First-principles data

An H on metal at interstitial H (charge -1) in amorphous InGaZnO4 (cooled at 270 K/ps) was studied in HSE06 on r2SCAN geometries (remark: such values missed their lab check, which had only other elements; a learned potential made the glass; some sites aren't minima in HSE06; some sites include a lasting rearrangement of the glass; most sites probably have a lower form), where its size of the quadrupole coupling C_Q of ²H (mean over the 3 sites where it's bonded to 2 Zn) equals 0.052 MHz.
Within transition-state theory on HSE06-D3(BJ)//r2SCAN+rVV10, the reaction [C4H7O2]* + HfCp(NMe2)3 → NMe2* + [C4H7O2]Hf(C5H5)(NMe2)2 (HfCp(NMe2)3 = (cyclopentadienyl)tris(dimethylamido)hafnium) at a full inhibitor layer of butanoic acid (bound by nPrCOOH + OH* → C4H7O2* + H2O; 3.4 per nm²) on a-SiO2 with an OH site density of 4.1 sites/nm² (1.45 nm² supercell, gas pressure 10 Pa) (remark: not checked against measurements; from a constrained structure, not a true saddle; one patch of a glass that a learned potential made; the slab has a lower form; with estimated vibrations) is found to have a log10(net TOF / s⁻¹) at 150 °C, without competing reactions of -24.8, a log10(net TOF / s⁻¹) at 250 °C, without competing reactions of -21.0 and a log10(net TOF / s⁻¹) at 350 °C, without competing reactions of -18.4.
H2S on bare beta-Si3N4(0001) (molecular adsorption, coverage 0.67 nm⁻²) was studied in CCSD(T)-corrected RPA+rSE//r2SCAN+rVV10 (remark: not checked against measurements; the surface is metastable, as it has a lower form; at best metastable, as a reacted form is lower in r2SCAN+rVV10), where its electronic adsorption energy ΔE_ads, exothermic negative equals -1.46 eV.
The band of the bend of OH bonded to two Al (mixed with the bend of OH bonded to two Al and Hf; the lower in wavenumber of 2 such; one mode per cell) at the reacting site after the step O-H* + HfCl4 → O-HfCl3* + HCl on hydroxylated α-Al2O3(0001) surface with 15.3 bridging OH groups per nm² (slab model with a cell area of 1.4 nm²) was studied in DFT (PBEsol) (remark: not checked against measurements; the product may have lower forms; rough, from few k-points), where its per-cell infrared absorption intensity summed over x and y in the surface plane equals 300 km/mol.
the dissociation of adsorbed CH3NC(CH3)NCH into adsorbed CH3NC(CH3)NC and H on the Al/Rh-terminated RhAl(110) surface was studied in optB88-vdW//rev-vdW-DF2 (remark: not checked against measurements), where its reaction energy relative to isolated adsorbed species, without coadsorbate interactions equals -0.02 eV.
The reaction MoO2Cl2 → MoO2Cl* + Cl* on H-covered Ru(0001) (1 ML, fcc sites) (1.01 nm² supercell, gas pressure 10 Pa) was studied in transition-state theory on optB88-vdW//r2SCAN+rVV10 (remark: r2SCAN+rVV10 missed its lab check on sticking probabilities; a lower path may exist; another reaction may be faster; the product can fall back, so it assumes a further step that takes 1 s), where its log10(net TOF / s⁻¹) at 150 °C, without competing reactions equals -12.5, its log10(net TOF / s⁻¹) at 250 °C, without competing reactions equals -12.6, its log10(net TOF / s⁻¹) at 350 °C, without competing reactions equals -12.7 and its log10(net TOF / s⁻¹) at 450 °C, without competing reactions equals -12.7.
Within r2SCAN-D4//ωB97X-D3(BJ), gaseous TaCl(OEt) (name: chloro(ethoxo)tantalum) (remark: a ground state's spin is unsure) is found to have a relative electronic energy of the quartet state (doublet = 0) of -0.06 eV.
the gas-phase dissociative electron attachment e⁻ + BH2(OiPr) → BH2 + OiPr⁻ was studied in B2GP-PLYP-D3(BJ)//ωB97X-D3(BJ) (remark: not checked against measurements), where its thermochemical threshold at 0 K equals 4.26 eV.
Within HISS, a Na_Ga center in gallium nitride (overall spin moment 2 μB when the defect charge is 0, 1 μB when it is -1) (remark: such values missed their lab check) is found to have a vertical photoluminescence energy for electron capture at charge 0 of 2.07 eV, a vertical photoionisation energy for electron release from charge state -1 of 3.49 eV, a vertical emission energy for radiative capture of a hole by the defect in charge state -1 of 0.57 eV and a vertical valence-band-to-defect transition energy, initial charge 0 of 1.99 eV.
Within PBEsol ΔSCF on HSE06 geometries, a Si atom (bonded to 4 C at 1.88 to 1.90 Å; 6.8 Å into the 4H-SiC from the interface) in a stack of model of the nitrided SiO2–4H-SiC(11-20) interface (remark: atoms' shifts narrowly missed their lab check; one small model of the interface; the frozen core made Si's shifts 12% too large in test molecules) is found to have a Si 2p BE shift (reference: mean peak position inside the 4H-SiC) of -0.01 eV, a Si 2p core-level shift in the initial-state approximation with respect to the average line inside the 4H-SiC of -0.01 eV and a total minus initial-state Si 2p core-level shift (both relative to the mean line inside the 4H-SiC) of 0.00 eV.
the reaction [Co(H2O)6]³⁺ + C3H3N2⁻ ⇌ [Co(C3H3N2)(H2O)5]²⁺ + H2O in aqueous solution (ligand, in any protonation state: imidazole) was studied in PBE0-D3(BJ)/SMD//B3LYP-D4 with no outer waters (remark: the same calculation in ωB97M-V/SMD missed its lab check; the method's mean absolute error on like measurements is 8.8 log units; a ligand is largely a radical, so the oxidation state is only formal), where its log10 K_assoc at T = 25 °C equals 40.6.
the cobalt–silver neutral-atom pair in isolation (spin-polarized (unrestricted), lowest state found) was studied in scalar-relativistic r2SCAN (remark: spin-contaminated, so the true ground state's may differ), where its net number of unpaired electrons at 0.5 Å equals 0.00, its net number of unpaired electrons at 1 Å equals 0.00 and its net number of unpaired electrons at 1.1 Å equals 0.00.
The band of the bend of GeH bonded to Ge and two Si (4 modes per cell) at the reacting site before the step BH3(g) + H* → BH2* + H2(g) (at a surface Ge atom next to Ge) on Si(001)-2x1 with a chemisorbed H layer (slab model with a cell area of 2.4 nm²) was studied in DFT (PBEsol) (remark: not checked against measurements), where its out-of-plane IR intensity per cell equals 0.2 km/mol.
An H atom (neighbours Zn at 1.70 Å (which has 4 O), Zn at 2.04 Å (4 O); nearest O at 2.28 and 2.31 Å) with the most spin in its sphere at interstitial H (charge 0; as H on metal; nearest metals Zn at 1.7 Å, Zn at 2.0 Å, In at 2.9 Å, In at 3.0 Å and In at 3.2 Å) in amorphous In-Ga-Zn-O (In:Ga:Zn = 3:1:1) was studied in HSE06 on r2SCAN geometries (remark: a learned potential made the glass; the structure isn't a minimum in HSE06; this form is never the stable one in HSE06), where its s-projected atomic spin population (PAW sphere) equals 0.264 electrons.
Within HSE06 on r2SCAN geometries, slip by 1/2[1-10] on (111) in CdTe (space group F-43m) (in the shuffle set, under 3% compressive strain along the plane's normal, counting the work against that constant stress) (remark: not checked against measurements) is found to have a γus (normal and lateral relaxation) of 391 mJ/m².
A C atom (bonded to 3 H and Si; one of 3 alike) of intact adsorbed SiMe3(NMe2) on adsorbate-free CoSi2(111) cut to expose an intact Si-Co-Si sandwich layer (adsorbate coverage of 0.91 per nm²) was studied in r2SCAN on r2SCAN+rVV10 geometries (remark: the hole is probably overscreened in this small cell), where its final-state Bader charge of C, including the core-hole charge equals -1.45 e and its adsorbate Bader electron gain in the core-hole state (overstates charge transfer) equals 0.28.